DFT results

* single Ru adatom on the Ru/W(110) surface alloy with 25% Ru in the top layer: r2SCAN+rVV10 (remark: the added element's arrangement is assumed) distance to the nearest W atom (at its lowest site) 2.36 Å, height above the clean surface's outermost atom (at its lowest site) 1.78 Å, Bader charge (at its lowest site) -0.55 e, magnitude of its Hirshfeld spin moment (at its lowest site) 0.00 μB